Simulation summary

* Sr5N2Se2 (C2/m): r²SCAN and r²SCAN+rVV10 maximum polar-mode LO frequency ω_LO 425 cm-1
* InB5O8(OH)2 (C2): DFT (r2SCAN) maximum polar-mode LO frequency ω_LO 2245 cm-1
* barium copper sulfur fluoride (P4/nmm): DFT (r2SCAN) maximum polar-mode LO frequency ω_LO 374 cm-1
* Al₃NaCs₂F₁₂ (R3̄m): DFT (r2SCAN) maximum polar-mode LO frequency ω_LO 776 cm-1
* BiSO₄F (C2/m): DFT (r2SCAN) maximum polar-mode LO frequency ω_LO 1291 cm-1
* Ba₃Sb₂O₆ (P1̄): DFT (r2SCAN) maximum polar-mode LO frequency ω_LO 699 cm-1
* GaCuCl₄ (P4̄2c): DFT (r2SCAN) maximum polar-mode LO frequency ω_LO 382 cm-1
* Ba3In2(PO4)4 (P21/c): DFT (r2SCAN) maximum polar-mode LO frequency ω_LO 1131 cm-1
* CdSb₂ (I4₁22): r²SCAN and r²SCAN+rVV10 maximum polar-mode LO frequency ω_LO 169 cm-1
* Nb₃Tl₂Br₉ (C2/m): r²SCAN and r²SCAN+rVV10 maximum polar-mode LO frequency ω_LO 266 cm-1
* Cd₂Cu₂Ba₂S₅ (C2/m): DFT (r2SCAN) maximum polar-mode LO frequency ω_LO 306 cm-1
* ordered Mg₀.₈Cd₀.₂Se (P3m1): r²SCAN and r²SCAN+rVV10 maximum polar-mode LO frequency ω_LO 338 cm-1
* FeNi₂GeO₆ (P1): r²SCAN+U and HSE06 maximum polar-mode LO frequency ω_LO 724 cm-1
* SnCdF₆ (R3̄): DFT (r2SCAN) maximum polar-mode LO frequency ω_LO 628 cm-1
* Mo₂MgO₅ (Cmcm): r²SCAN+U and HSE06 maximum polar-mode LO frequency ω_LO 837 cm-1
* copper hydroxyfluoride (P2₁/c): r²SCAN+rVV10 and HSE06 maximum polar-mode LO frequency ω_LO 3372 cm-1
* gallium phosphide (P4₂/mnm): DFT (r2SCAN) maximum polar-mode LO frequency ω_LO 414 cm-1 [experimental value: GaP (F-43m): zone-centre LO phonon = 12.08 THz]
* CsSb₂F₇ (C2/c): DFT (r2SCAN) maximum polar-mode LO frequency ω_LO 570 cm-1
* wurtzite-stannite CdCu₂SiSe₄: DFT (r2SCAN) maximum polar-mode LO frequency ω_LO 423 cm-1
* AuCsTe (Pmma): r²SCAN and r²SCAN+rVV10 maximum polar-mode LO frequency ω_LO 205 cm-1
* Ba3La4O9 (R3): DFT (r2SCAN) maximum polar-mode LO frequency ω_LO 596 cm-1
* Zn3(AsO4)2 (P21/c): DFT (r2SCAN) maximum polar-mode LO frequency ω_LO 914 cm-1
* strontium orthostannate (Pbam): DFT (r2SCAN) maximum polar-mode LO frequency ω_LO 633 cm-1
* UNd₃O₆Cl₃ (P6₃/m): DFT (r2SCAN) maximum polar-mode LO frequency ω_LO 601 cm-1
* Cu2HfTe2Se (C2/m): DFT (r2SCAN) maximum polar-mode LO frequency ω_LO 222 cm-1
* UK₂GeO₆ (P4₂/m): DFT (r2SCAN) maximum polar-mode LO frequency ω_LO 870 cm-1
* V₂HfSr₃O₉ (C2): r²SCAN+U and HSE06 maximum polar-mode LO frequency ω_LO 853 cm-1
* ordered CuGaTe₁.₅S₀.₅ (C2): r²SCAN and r²SCAN+rVV10 maximum polar-mode LO frequency ω_LO 329 cm-1
* Mo₂ZnO₇ (P2₁): DFT (r2SCAN) maximum polar-mode LO frequency ω_LO 1011 cm-1
* Ti₂MnS₆ (P3̄m1): r²SCAN+U+rVV10 and HSE06 maximum polar-mode LO frequency ω_LO 408 cm-1
* Mn₆O₇F₅ (Cm): r²SCAN+U and HSE06 maximum polar-mode LO frequency ω_LO 832 cm-1
* Cu₃Na₂Ge₄O₁₂ (P1̄): r²SCAN and HSE06 maximum polar-mode LO frequency ω_LO 916 cm-1